We ran ωB97M-V//r2SCAN+rVV10 on the reaction Si-H* + SiH3Cl → Si-SiH3* + HCl on H-terminated Si(110) (one H per top-layer Si atom) (1.25 nm² cell) (remark: not checked against measurements) and found that its energy of the adsorbed products relative to the separated reactants is 0.57 eV, its E(separated products) − E(separated reactants) is 0.73 eV and its ΔE$_{des}$ (gaseous product) is 0.16 eV.
We ran RPBE//rev-vdW-DF2 on *CHCCH + *O → *CHCC + *OH on Mo(111) (remark: not checked against measurements) and found that its energy of reaction with all species adsorbed separately is 0.19 eV.
When cyclo[C(CCH)CCHCHCH]* + * → cyclo[C(CC)CCHCHCH]* + H* on CoAl(110) (Al/Co-terminated) is calculated with optB88-vdW//rev-vdW-DF2 (remark: not checked against measurements), the energy of reaction with all species adsorbed separately is 0.18 eV.
We ran optB88-vdW//rev-vdW-DF2 on the surface reaction SiCl$_2$OCH(CH$_2$N(CH$_3$)$_2$)(CH$_3$)(ads) → SiClOCH(CH$_2$N(CH$_3$)$_2$)(CH$_3$)(ads) + Cl(ads) on NiSi(111) (Ni/Si termination) (remark: not checked against measurements) and found that its energy of reaction with all species adsorbed separately is -0.59 eV.
When the reaction O-H* + Ru(cymene)(chd) → O-Ru(cymene)(chd·H)* (Ru(cymene)(chd) = (1,3-cyclohexadiene)(p-cymene)ruthenium) on methylated amorphous SiO$_2$ with 2.8 × 10¹⁴ Si-CH$_3$/cm² and 1.4 × 10¹⁴ OH/cm² (SiOCH model) (1.45 nm² cell) is calculated with ωB97M-V//r2SCAN+rVV10 (remark: not checked against measurements; one patch of a glass that a learned potential made; the slab may have a lower form), the energy of the adsorbed products relative to the separated reactants is -0.80 eV.
When the reaction SiH2Cl* → SiH2* + Cl* (decomposition of an adsorbed fragment; the group's Cl moves to a surface Si atom that is three or more bonds from its site, and its Si atom bonds to a surface Si atom that is two bonds from its site) at the two atoms of one dimer (Si-SiH2Cl and Ge-Cl) on otherwise clean Si(001)-2×1 (2.36 nm² cell) is calculated with HSE06-D3(BJ)//r2SCAN+rVV10 (remark: not checked against measurements), the best-site reaction energy to the product, among the sites sampled is -0.77 eV.
When the decomposition of surface-bound CH$_2$CHCHCH$_2$O to surface-bound CH$_2$CHCCH$_2$O and hydrogen adatom on Ru(10-11) is calculated with optB88-vdW//rev-vdW-DF2 (remark: not checked against measurements), the energy of reaction with all species adsorbed separately is -0.43 eV.
We ran r2SCAN+rVV10//rev-vdW-DF2 on the reaction Ni(iPr-dad)2* → Ni(CH3CH(CH3)NCHCNCH(CH3)CH3)(iPr-dad)* + H* on Si-terminated NiSi2(111) (iPr-dad: 1,4-diisopropyl-1,4-diazabutadiene) (remark: this method puts whole depositions too far uphill) and found that its energy of reaction with all species adsorbed separately is -2.51 eV.
When the reaction SiH2* → SiH* + H* (decomposition of an adsorbed fragment; the group's H moves to a surface Ge atom that is two bonds from its site) bridging the two atoms of one dimer (Ge and Ge) on otherwise bare Ge(001)-(2×1) strained −1.5% in plane (2.48 nm² cell) is calculated with rev-vdW-DF2//r2SCAN+rVV10 (remark: not checked against measurements), the net energy change on reaction, ΔE is 0.25 eV.
When the reaction [C4H9S]* + Hf(OtBu)4 → OtBu* + [C4H9S]Hf(OtBu)3 (Hf(OtBu)4 = tetrakis(tert-butoxo)hafnium) at a full inhibitor layer of butanethiol (bound by BuSH + OH* → C4H9S* + H2O; 3.3 per nm²), less one molecule per cell, on OH-terminated amorphous HfO$_2$ (6.7 OH nm⁻²) (1.19 nm² cell) is calculated with HSE06-D3(BJ)//r2SCAN+rVV10 (remark: not checked against measurements; one patch of a glass that a learned potential made), the E(separated products) − E(separated reactants) is 1.41 eV.
We ran r2SCAN+rVV10//rev-vdW-DF2 on *SiFI2 → *SiI2 + *F on NbSi2(10-12) (Si-terminated) (remark: not checked against measurements; the surface itself rearranges) and found that its energy of reaction with all species adsorbed separately is -0.17 eV.
We ran RPBE//rev-vdW-DF2 on the reaction cyclo[C(CH)CCHCHCH]* → cyclo[CCCHCHCH]* + CH* on Al/Sc-terminated Al3Sc(111) (remark: not checked against measurements) and found that its energy of reaction with all species adsorbed separately is 0.31 eV.